First-principles data

Task: estimate the RPA, on RPBE's structures result for a (0001) slab of hexagonal HfNiAl (P6̄2m, hexagonal) (sites: 1).
Answer: E_ads(F) from the RPA -2.39 eV

Q: What does RPA, on RPBE's structures give for a (0001) slab of hexagonal Ti₆GaGe (P6̄m2, hexagonal) (sites: 1)?
A: The E_ads(F) from the RPA is -2.84 eV.

Q: What does RPA, on RPBE's structures give for a (100) slab of B1 columbium carbide (sites: 1)?
A: The E_ads(F) from the RPA is -1.01 eV.